- Pt8Zr [I4/mmm, No. 139]: DFT-PBEsol DOS within ~0.2 eV of EF 0.914 states/eV per atom